{"formula": "MgAgSb", "sg": "F-43m", "xc": "r2SCAN-L", "energy of formation [eV per atom]": -0.2}
{"formula": "Ca2MgO3", "sg": "Immm", "case": "at 1.5 GPa", "xc": "CAM-B3LYP", "theoretical band gap [eV]": 9.1}
{"formula": "Mg2AsN3", "sg": "Cmc21", "xc": "r2SCAN", "remark": "without LO-TO splitting", "top optical phonon [cm⁻¹]": 838}
{"formula": "MgPt2Ni", "sg": "Cmmm", "xc": "r2SCAN+SOC", "net moment [μB per atom]": 0.3}
{"formula": "SrCaAu2Sn2", "sg": "P-3m1", "xc": "PBEsol", "energy of formation [eV per atom]": -0.8}
{"formula": "Rb2TeCl4I2", "sg": "I4/mmm", "case": "at 4.5 GPa", "xc": "PBEsol", "lowest optical phonon at the zone centre (negative if imaginary) [cm⁻¹]": -47.91, "mean electronic relative permittivity": 5.440, "long-wavelength refractive index (mean over directions)": 2.332, "birefringence (extraordinary less ordinary index)": 0.426}
{"formula": "SnS2", "sg": "R-3m", "xc": "PBEsol", "theoretical band gap [eV]": 1.3, "expt.": "SnS2 (hexagonal, P-3m1): band gap 2.3 eV"}
{"formula": "Ti3CoIr2Al6", "sg": "Cmmm", "xc": "HISS", "density of states within about 0.4 eV of the Fermi level [states/eV per atom]": 0.371}
{"formula": "Mg3Sn2ZnO6", "sg": "Pm", "xc": "r2SCAN+rVV10", "theoretical band gap [eV]": 2.4}
{"formula": "HfMoS3Te", "sg": "P3m1", "case": "at 1 GPa", "xc": "rVV10", "remark": "without LO-TO splitting", "top optical phonon [cm⁻¹]": 411}
{"formula": "YLaAl4", "sg": "F-43m", "case": "on the lattice of YScAl4", "xc": "PBEsol", "mean distance to the nearest neighbour [Å]": 2.869, "mean distance from the La site to its 16 nearest neighbours [Å]": 3.217}
{"formula": "NbCoGa2", "sg": "P4/mmm", "xc": "HSE06", "transverse speed of sound in a polycrystal [km/s]": 3.087, "elastic Debye temperature [K]": 422.4}